Computed values

1. GeMg3Rh3 [R-3m]: LAK formation energy -0.57 eV per atom
2. Mo5W3 [P4mm]: HSE06 computed band gap 0.00 eV